First-principles data

When RbMg2AsSe (I-4m2) is calculated with r2SCAN+D3(BJ) (remark: doubtful), the orientationally averaged effective hole mass (harmonic average) is 0.949 m_0.
When AuBS₂ (#122) (lattice parameters set to AgBS₂ values) is calculated with DFT (PBE), the orientationally averaged effective hole mass (harmonic average) is 0.714 m_0.